Calculated properties

Compound  Case  Method  Remark  Result
pristine Ta(110)  surface Ta atom (bonded to 10 Ta, and to O of the adsorbate; 0.1 Å above the adsorbate-free surface's top heavy atom; one of 3 alike) beside adsorbed atomic O, θ = 0.81 nm⁻²  r2SCAN ΔSCF on r2SCAN+rVV10 geometries  -  binding energy of the Ta 4f7/2 photoemission line (zero at the Fermi level, calibrated using one measured line) 22.38 eV; Ta 4f7/2 binding energy shift relative to the substrate peak 0.81 eV; initial-state Ta 4f7/2 chemical shift referenced to the substrate signal 0.91 eV; Ta 4f7/2 XPS shift due to final-state effects, measured from the substrate's own peak -0.10 eV
bare cubic TaN(100), distorted  surface Ta atom (bonded to 5 N, and to N of the adsorbate; 0.6 Å below the adsorbate-free surface's top heavy atom) beside intact adsorbed HNMe2, coverage 0.65 per nm²  RPBE ΔSCF on r2SCAN+rVV10 geometries  its lab check passed, but had no case like this; the thin slab distorts; the surface is metastable, as it has a lower form; the slab is probably too thin, so it may be 0.4 eV off; its calibration, in a metal, may not carry over  binding energy of the Ta 4f7/2 photoemission line (zero at the Fermi level, calibrated using one measured line) 23.78 eV